Computed values

| Crystal | Symmetry | System | Method | Remark | Conduction-band effective mass [mₑ] | expt. |
|---|---|---|---|---|---|---|
| triclinic Zr2N2O | P1 | - | DFT (PBE) | - | 1.01 | - |
| orthorhombic SnGeSi2O8 | Immm | uniaxial ε_[100] = +2%, ε⊥ = 0 | LAK | - | 0.31 | - |
| tetragonal SnZnO2 | P4mm | - | LDA+U | doubtful | 0.33 | - |
| monoclinic LiPSe2 | Cc | - | DFT (PBE) | - | 0.39 | - |
| trigonal titania | P3_121 | - | GFN1-xTB (tight binding) | - | 2.01 | TiO2 (anatase, I41/amd): electron mass 1 m_e (single crystal) |
| SnWO5 | I4mm | - | DFT (PBE) | - | 1.00 | - |
| ZrNI | R-3m | -1.5% biaxial strain in the (0001) plane | rev-vdW-DF2 | - | 0.86 | - |
| tetragonal Sr2HfSnO6 | I4/m | - | AM05 | doubtful | 0.38 | - |
| SnSi7Ge8 | Cm | +1.2% biaxial strain in the (100) plane | DFT-LDA | doubtful: the gap is so narrow that the bands may be inverted | 0.12 | - |
| Sn2BiTaO6 | R-3 | on the lattice of Pb2BiTaO6 | vdW-DF-cx | - | 1.28 | - |
| orthorhombic Ge2N2O | Cmc2_1 | -2% (010) biaxial strain | DFT (PBE) | - | 0.32 | - |
| rhombohedral ScBiAl2O6 | R32 | - | PW91 | - | 0.48 | - |
| hexagonal Mg2In2O5 | P6_3/mmc | - | DFT (PBE) | - | 0.24 | - |
| β-sodium disulfide | - | +3% (11-20) biaxial strain, out-of-plane dimension fixed | DFT (PBEsol) | - | 0.45 | - |
| monoclinic ZrGeSi2O8 | C2/m | pressure: 2 GPa | AM05 | - | 0.97 | - |
| monoclinic ordered Si0.5Ge0.5 | Cm | shear strain of +3% between the [010] and [001] directions | optB88-vdW | - | 0.28 | - |
| ordered Cd0.75Zn0.25Cl2 | - | atomically thin sheet | DFT (r2SCAN) | - | 0.45 | - |
| monoclinic Sn2Ge2SeTe3 | Cm | uniaxial ε_[001] = +1.6%, ε⊥ = 0 | AM05 | - | 0.18 | - |
| trigonal MgZnSSe | P3m1 | using the CdZnSSe cell parameters | DFT (r2SCAN) | - | 0.20 | - |
| monoclinic Cs2Ge2Cl3Br3 | Cm | pressure: 1 GPa | r2SCAN+D3(BJ) | - | 0.13 | - |
| orthorhombic Ca2PbSnO6 | Pmm2 | - | DFT (PBE) | doubtful | 0.16 | - |
| cubic K3InCl6 | Fm-3m | pressure: 3 GPa | LAK | - | 0.46 | - |
| cubic PbMgFeH6 | F-43m | - | revPBE | - | 0.84 | - |
| orthorhombic ordered Zr0.5Ti0.5O2 | Cmmm | uniaxial ε_[010] = +2.25%, ε⊥ = 0 | DFT (PBEsol) | doubtful | 0.96 | - |
| MoSeTe | - | sheet, +1.2% biaxial strain in its plane | GLLB-SC | - | 0.48 | - |
| orthorhombic ScPb2NbO6 | Pmm2 | +0.8% [010] uniaxial strain | DFT (PBEsol) | doubtful | 0.93 | - |
| cubic yttrium zirconate | Fd-3m | -0.8% (001) biaxial strain | DFT (PBEsol) | - | 0.70 | - |
| La5YO9 | R3 | +3.6% biaxial strain in the (0001) plane | DFT (PBEsol) | - | 1.16 | - |
| Zr2TiSiO8 | Cmmm | -2% uniaxial strain along [100] | DFT (PBEsol) | - | 1.54 | - |
| WMoSe2Te2 | P-6m2 | +2.4% biaxial strain in the (0001) plane, other dimensions held | r2SCAN+rVV10 | doubtful: the gap is so narrow that the bands may be inverted | 0.63 | - |
| orthorhombic ordered Na0.25Rb0.75H | Pmmm | +1% [010] uniaxial strain | DFT (PBE) | - | 0.49 | - |
| rhombohedral SnGeSb4S8 | R-3m | - | rVV10 | - | 0.23 | - |